DFT results

Calculations on Fe3 I4 Te1 (P2$_1$3, no. 198) with r²SCAN+U+rVV10 yield an energy of formation of -0.24 eV/atom. Calculations on Al2 Cu1 Fe3 (Amm2, no. 38) with PBEsol yield a shear modulus of 74 GPa and a Young's modulus of 192 GPa. With r²SCAN+U, we obtain for Mn1 Na1 O2 (I4$_1$/amd, no. 141) an energy of formation of -2.02 eV/atom. With r²SCAN+rVV10, we obtain for F1 O4 Sn2 V1 (P2$_1$/c, no. 14) an energy of formation of -2.18 eV/atom. With r²SCAN+U, we obtain for Al2 Fe2 Ge1 Mg1 O12 V2 (R3, no. 146) an energy of formation of -2.46 eV/atom. Calculations on Cu1 I5 P1 (P2$_1$, no. 4) with HSE06+D3 yield a computed band gap of 0.00 eV. Calculations on Au5 Mo1 P4 (P2$_1$/m, no. 11) (spin polarization neglected) with r²SCAN+rVV10 yield a volume of 18.5 Å³/atom. With r²SCAN+U, we obtain for Fe2MoO6 (Cmc21) a gain of the lowest order found, collinear or not, over the try's own of 11.1 meV per magnetic atom, a gain of a non-collinear order with the crystal held of 9.0 meV per magnetic atom, an angle between the nearest spins that lie on no one line of 103 °, a gain of a non-collinear order over the lowest collinear one of 11.1 meV per magnetic atom, a gain of a non-coplanar order over the lowest flat or collinear one of 0.0 meV per magnetic atom and a lead of the lowest order, collinear or not, over parallel spins of 189 meV per magnetic atom. With r²SCAN+rVV10, we obtain for Cs1 Na1 Pd1 Te2 (Cmc2$_1$, no. 36) a density of 5.07 g/cm³, an energy above competing phases of 97 meV/atom and a cohesive energy of 3.10 eV/atom. Calculations on Co1 F1 O2 Sr1 (Imma, no. 74) with r²SCAN+U yield a volume of 11.9 Å³/atom. With r2SCAN, we obtain for Fe1 Ge2 Ni5 (I4$_1$/amd, no. 141) an energy of formation of -0.16 eV/atom. Calculations on Ca1 F6 Li1 Nd1 (P3, no. 143) with r2SCAN yield a density of 4.69 g/cm³ and an energy above competing phases of 33 meV/atom. Calculations on Fe3 Ni3 Sb4 (C2/m, no. 12) with r²SCAN+rVV10 yield a density of 8.64 g/cm³, an energy above competing phases of 34 meV/atom, a cohesive energy of 4.21 eV/atom and a states at Fermi level of 0.46 per eV per atom. Calculations on C3 Nb3 Pd4 (P4/nmm, no. 129) with r2SCAN yield a volume of 13.1 Å³/atom. Calculations on the (100) surface of BiSb (Pnma) with r²SCAN+D4 yield a work function of 3.88 eV. With UppASD on a fit to orders in HSE06, we obtain for Fe2 La2 O7 Sr1 (I4mm, no. 107) a Néel temperature that the spin dynamics takes of 663 K, a frequency of the highest magnons at 300 K of 20.9 THz and a width of the highest magnons' line at 300 K of 1.6 THz.